{"formula": "an isolated pair of neutral Cu and Pd atoms", "case": "lowest electronic state found, head-on collision, by centre-of-mass energy", "xc": "scalar-relativistic Hartree-Fock", "remark": "not checked against measurements", "classical turning point at 1000 eV [Å]": 0.610, "classical turning point at 3000 eV [Å]": 0.4403}
{"formula": "dimer-reconstructed Si(100)-(2×1) surface, each dimer atom capped by one H, after uptake of 3.4 HCl nm⁻²", "case": "reaction HCl(g) → HCl(surface, split or whole), 1.18 nm^2 surface supercell", "xc": "r²SCAN+rVV10", "remark": "this method missed its lab check on metals; a rebuilt layer, which a real surface needn't reach", "mean ΔE_rxn from zero up to this coverage [eV]": -0.96, "coverage-averaged reaction energy, 2.5 nm⁻² → this coverage [eV]": -0.86}
{"formula": "H loss from cyclo[CCH(O)CH2CH2CCHCH2CH2]* to the surface, giving cyclo[CCH(O)CH2CH2CCHCH2CH]* + H*, on Ru(0001)", "xc": "optB88-vdW//rev-vdW-DF2", "remark": "the same calculation in rev-vdW-DF2 missed its lab check", "E_TS − E_IS, with the adsorbed reactant as initial state [eV]": 0.39}
{"formula": "C at the Σ5 (310)[001] symmetric tilt grain boundary in bcc W", "case": "most stable interstitial site, one solute atom per 0.79 nm²", "xc": "DFT (r2SCAN)", "remark": "this method missed its lab check", "energy of the segregated solute minus that of the solute on an interstitial site in bulk W [eV]": -2.88}
{"formula": "monoclinic hafnium oxide", "case": "P_O, O_3c site, defect charge +5, P relaxed to an interstitial-like position next to the vacated site, n_def = 1×10²⁰ cm⁻³, without scattering by free carriers, averaged over x, y and z", "xc": "r²SCAN + T-matrix and Boltzmann transport", "remark": "this method missed its lab check on dopants that give free carriers; the defect's scattering is probably a little low; the host's anharmonic force constants fit less well than usual", "κ_L (300 K, defect IFC perturbation only) [W/m·K]": 8.80}
{"formula": "gaseous AsI2⁻", "case": "singlet, anion of: arsenic diiodide", "xc": "ωB97M-V//ωB97X-D3(BJ)", "remark": "a ground state's spin is unsure", "singlet–triplet electronic energy gap (E_T − E_S) [eV]": 0.12}
{"formula": "aqueous ligand substitution [NiCl2(H2O)4] + Cl⁻ → [NiCl3(H2O)3]⁻ + H2O", "xc": "r²SCAN-D4/SMD//B3LYP-D4 with no outer waters", "remark": "the same calculation in ωB97M-V/SMD missed its lab check; the method's mean absolute error on like measurements is 8.8 log units", "log10 K_assoc at T = 25 °C": 3.6}
{"formula": "cubic Cu (copper)", "sg": "#225", "case": "O adatom on the (111) surface, surface: unreconstructed (557), step type: A, terrace width: 12.4 Å, step length per O: 7.6 Å, site: fcc hollow at step, coordination: 1 Cu (edge) + 2 Cu (terrace)", "xc": "DFT-PBEsol", "vertical distance above the unrelaxed step edge [Å]": 1.10, "lateral offset from the unrelaxed step edge toward the lower terrace [Å]": -1.39, "d_min(O-Cu) [Å]": 1.87}
{"formula": "tetragonal lutetium nickel germanide LuNi2Ge2", "sg": "#139", "case": "DFT-r2SCAN optimised crystal structure", "xc": "LAK", "G/A (ballistic) across (001) [×10¹⁵ S/m²]": 0.772, "G/A (ballistic) across (100) [×10¹⁵ S/m²]": 0.645, "G/A (ballistic) across (110) [×10¹⁵ S/m²]": 0.622, "G/A (ballistic) across (101) [×10¹⁵ S/m²]": 0.687, "G/A (ballistic) across (111) [×10¹⁵ S/m²]": 0.646}
{"formula": "P42/nmc tetragonal HfO2 containing 3.12% carbon on the metal sites", "case": "σ = 0, single SQS configuration, Hf31CO64", "xc": "r²SCAN+rVV10", "remark": "the tetragonal cell is distorted, and is tetragonal only on average", "Z*(C), mean [e]": 2.68, "Z*(Hf), mean [e]": 5.21, "Z*(O), mean [e]": -2.56}
{"formula": "single gas-phase pair of neutral V and Mn atoms", "case": "lowest state found, impact parameter b = 0, vs. E_cm", "xc": "scalar-relativistic MP2", "remark": "not checked against measurements; far from CCSD(T), as second order isn't enough", "classical turning point at 30 eV [Å]": 1.039}
{"formula": "amorphous In-Ga-Zn oxide (In:Ga:Zn = 2:1:3)", "case": "In atom (bonded to 5 O; 3.54 Å from the defect) at an O vacancy holding one H (charge -1; as H on metal; the missing O was bonded to 1 In, 1 Ga and 2 Zn; nearest metals In at 1.9 Å, Ga at 1.9 Å, Zn at 2.4 Å, Zn at 2.4 Å and Zn at 3.4 Å)", "xc": "HSE06 on r²SCAN geometries", "remark": "such values missed their lab check, which had only other elements; a learned potential made the glass; it may ionize in a larger cell; metals trap two of the electrons, and in HSE06 such forms are almost never as stable as charge +1", "¹¹⁵In quadrupolar coupling constant C_Q [MHz]": -315}
{"formula": "wurtzite-type AlN with lutetium substituted on 33.3% of the cation sites", "case": "Al32Lu16N48 SQS (one configuration), (0001) film strained biaxially by -2%, homogeneous +P to -P or reverse switching through the layered hexagonal structure", "xc": "r²SCAN+rVV10", "remark": "this method missed its lab check; real films switch at far lower fields", "intrinsic E_c from the steepest slope of the path (forward) [MV/cm]": 37.4, "intrinsic E_c from the steepest slope of the path (backward) [MV/cm]": 37.6}
{"formula": "a-In2O3", "case": "In atom (bonded to 5 O; 3.78 Å from the defect) at an O vacancy holding two H (charge 0; as two H on metals; the missing O was bonded to 4 In; nearest metals In at 1.8 Å, In at 2.4 Å, In at 2.5 Å, In at 3.1 Å and In at 3.7 Å)", "xc": "DFT (r2SCAN)", "remark": "such values missed their lab check, which had only other elements; a learned potential made the glass; the sign means little, as η is near 1", "¹¹⁵In quadrupolar coupling constant C_Q [MHz]": -127, "η_Q": 0.96}
{"formula": "Ni substituting for Ti at the (011) twin boundary in C54 TiSi2", "case": "one solute atom per 1.13 nm², with a the shortest axis and c the longest", "xc": "DFT (r2SCAN)", "remark": "not checked against measurements", "Rice-Wang ΔW_sep per solute, most favorable free-surface site on either side of the fracture (< 0 embrittling) [eV]": -1.65, "W_sep(segregated) − W_sep(clean), solute at the lowest-energy site on either fracture surface [J m-2]": -0.23, "free-surface segregation energy ΔE_seg^FS in TiSi2, relative to the solute on a substitutional bulk site, for the most stable site on either fracture surface (negative = segregation favored) [eV]": -1.75}
{"formula": "the gas-phase dissociation C4H2 → C2H + C2H", "case": "parent molecule: butadiyne", "xc": "ωB97M-V//ωB97X-D3(BJ)", "remark": "not checked against measurements", "bond strength (BDE, 0 K) [eV]": 7.22}
{"formula": "Ti", "sg": "P63/mmc", "case": "C trapped at a vacancy, C next to 6 Ti, including the vacancy's formation, C taken from CH4 with release of H2", "xc": "r²SCAN+rVV10 on rescaled r²SCAN geometries", "remark": "not checked against measurements; a site further from the vacancy may bind it more", "solution energy without ZPE correction [eV]": 1.73, "solution energy with zero-point vibrational energy (ZPVE) evaluated at the r2SCAN level [eV]": 1.17}
{"formula": "appearance of I⁺ from gaseous SnClI under electron impact (co-products: SnCl + 2 e⁻)", "xc": "B2GP-PLYP-D3(BJ)//ωB97X-D3(BJ)", "remark": "not checked against measurements", "0 K thermochemical threshold energy [eV]": 13.04}
{"formula": "rhombohedral Na2Li5Sn4 intermetallic", "sg": "#166", "case": "DFT-r2SCAN optimised crystal structure", "xc": "HSE06 + Boltzmann transport with a constant relaxation time", "remark": "the same calculation in r2SCAN missed its lab check on Hall coefficients for a constant mean free path; so anisotropic that a polycrystal's value can lie far from the mean; numerically unsure, as it hardly conducts in one direction", "low-field ordinary Hall constant at 295 K for a field applied along the a direction (positive if hole-like) [×10⁻¹⁰ m³/C]": -0.063, "295 K low-field ordinary Hall coefficient (B along c, electrons negative, holes positive) [×10⁻¹⁰ m³/C]": -2.01, "directionally averaged low-field Hall coefficient R_0 at T = 295 K [×10⁻¹⁰ m³/C]": -0.712}
{"formula": "a shorted capacitor of polar (Pca21) Hf0.5Zr0.5O2 (001) between Ti-ended TiN(111) electrodes", "case": "8 cation planes thick, ordered alloy, rock-salt TiN strained to fit the film, abrupt single-domain model, polarization counted from cubic fluorite, with 1/6 O added for each outermost cation at its top interface, polarized away from the top interface", "xc": "RPBE on r²SCAN+rVV10 geometries", "remark": "not checked against measurements; the film became distorted at an interface; the reference film became distorted at an interface; includes any change in the interface's reconstruction", "energy of the oxidized interface relative to the stoichiometric one (uncorrected, referenced to O2 at 0 K) [eV per O added]": -4.63}
{"formula": "SiO2(101) surface in the α-cristobalite phase with a silanol number of 4.9 OH/nm² (single silanols)", "case": "etch step (*CH2)SiF2(CH3) + H2O(g) → *CH3 + SiF2(CH3)(OH)(g) (H2O breaking the last Si-C back bond), supercell cross-section 1.63 nm²", "xc": "r²SCAN+rVV10", "ΔZPE‡ (relative to the adsorbed state) [eV]": -0.11, "ZPE correction to the transition-state energy relative to the separated reactants [eV]": 0.00, "ΔZPE for reactant adsorption [eV]": 0.11, "zero-point energy correction to the reaction energy from separated reactants to separated products [eV]": 0.05}
{"formula": "a-InGaZnO4", "case": "O atom (bonded to 1 Ga and 3 Zn; 3.77 Å from the defect) at interstitial H (charge -1; as a hydroxyl; nearest metals In at 2.6 Å, Zn at 2.6 Å, Ga at 2.7 Å, Ga at 2.8 Å and In at 3.0 Å)", "xc": "LAK on r²SCAN geometries", "remark": "such values missed their lab check; a learned potential made the glass; metals trap two of the electrons, and in HSE06 such forms are almost never as stable as charge +1; includes a lasting rearrangement of the glass", "¹⁷O NMR quadrupolar coupling parameter C_Q [MHz]": -3.78}
{"formula": "ZrNiBi", "sg": "F-43m", "case": "r2SCAN structure", "xc": "r²SCAN + spin-orbit coupling + Boltzmann transport with a constant relaxation time", "remark": "the same calculation in r2SCAN missed its lab check on Hall coefficients for a constant mean free path", "ordinary Hall coefficient for ω_cτ ≪ 1 at 295 K (R_H < 0 for electrons) [×10⁻¹⁰ m³/C]": -2.92}
{"formula": "Si3N4 (amorphous)", "case": "one Ne atom, lowest-energy solute site in one amorphous cell, centred 2.7 Å from the nearest atom of the solute-free host, minimum solute–host separation r(Ne–N) = 2.72 Å", "xc": "r²SCAN on r²SCAN+rVV10 geometries", "remark": "not checked against measurements; a learned potential made the glass", "dissolution energy (referenced to the free gas, negative if favorable) [eV]": 0.20}
{"formula": "cubic Zr3Al intermetallic", "sg": "#221", "xc": "hybrid DFT (HSE06)", "remark": "not checked against measurements", "G/A (ballistic) across (001) [×10¹⁵ S/m²]": 0.515, "G/A (ballistic) across (110) [×10¹⁵ S/m²]": 0.513, "G/A (ballistic) across (111) [×10¹⁵ S/m²]": 0.497, "average Sharvin conductance per unit area over all plane orientations [×10¹⁵ S/m²]": 0.512}
{"formula": "β polymorph of Ga2O3 (C2/m) with 9.5×10²⁰ fluorine atoms per cm³ in place of 1.67% of its oxygen atoms", "case": "periodic array of neutral dopants, site beside 3 Ga (1 of them tetrahedral), at the undoped r2SCAN lattice, site symmetry m", "xc": "DFT (r2SCAN)", "remark": "the same calculation in HSE06 missed its lab check; another form is close in energy, and other methods may prefer it", "SOC-induced change in the optical effective mass (undoped host, rigid-band approximation, same electron concentration) [%]": 0.0}
{"formula": "4H-SiC", "sg": "P63mc", "case": "Rh on C's site, 4H polytype, quasi-cubic (k) C site, charge +1, no free-carrier scattering, averaged over directions", "xc": "PBEsol (partly with r²SCAN force constants) + T-matrix and Boltzmann transport", "remark": "the same calculation in r2SCAN missed its lab check on dopants that give free carriers; the defect's scattering is probably a little low; rough, as it's largely extrapolated to long waves; from a small supercell, whose images affect the defect strongly", "κ_L at 300 K with 1 × 10²¹ defects/cm³ [W/m·K]": 39.3}
{"formula": "gaseous HfCl2(OMe)⁻", "case": "singlet, anion of: dichloro(methoxo)hafnium", "xc": "ωB97X-D3(BJ)", "ZPE [eV]": 1.160, "lowest vibrational frequency in the harmonic approximation [cm^-1]": 31, "highest harmonic frequency ω_max [cm^-1]": 3058}
{"formula": "TiO2 in the rutile structure with Sn occupying 1 of the Ti sites in 8 formula units", "case": "(110)-oriented film under 0% biaxial strain, space group C2/m, axes of the ideal rutile cell with a ≤ b, single domain, 0 K, constant strain", "xc": "DFT-PBEsol", "remark": "the same calculation in r2SCAN+rVV10 missed its lab check; undoped rutile TiO2 comes out much too soft", "out-of-plane ε_r between E = −1 and +1 MV/cm": 178, "P_ind normal to the film (E = 1 MV/cm) [μC/cm2]": 15.64, "energy density ∫E dP on charging to 1 MV/cm along the surface normal [J/cm³]": 6.53}
{"formula": "YF3(010)", "case": "ligand transfer F* + SiCl4 → Cl* + SiFCl3, which hands Cl to a top Y atom (originally bonded to 8 F), 1.66 nm² cell", "xc": "RPBE//r²SCAN+rVV10", "remark": "r2SCAN+rVV10 missed its lab check on barriers", "ΔE‡ relative to the adsorbed state [eV]": 1.02, "TS energy relative to separated reactants [eV]": 1.40, "E_TS − E_products(ads) [eV]": 1.08, "E_a,overall (largest rise from any state to a later one, incl. desorption) [eV]": 1.40}
{"formula": "amorphous In-Ga-Zn-O (In:Ga:Zn = 2:1:1)", "case": "O atom (bonded to 3 In; 3.10 Å from the defect) at an O vacancy (charge +2; the missing O was bonded to 2 In and 1 Zn; nearest metals In at 2.5 Å, In at 2.5 Å, Zn at 2.6 Å, Ga at 2.7 Å and Ga at 3.4 Å)", "xc": "DFT (r2SCAN)", "remark": "not checked against measurements; a learned potential made the glass; without the cell's charged background, about 0.2 eV higher per unit of positive charge; with the core hole its sign may differ", "initial-state ΔBE(O 1s) vs. the O mean in the defect-free film [eV]": -0.42, "defect-induced initial-state shift in the O 1s binding energy of the same atom [eV]": 0.20}
{"formula": "clean anatase TiO2(101) surface", "case": "ordered monolayer of the phosphonic acid C12H27O3P (R-PO(OH)2 → RPO3H* + H*, R = dodecyl, H* on a surface anion), 2-molecule cell, 3.45 molecules/nm²", "xc": "BEEF-vdW on rev-vdW-DF2 geometries", "remark": "not checked against measurements", "average reaction energy per adsorbate (uncoated surface and gas as reference, negative = favourable) [eV]": -2.39}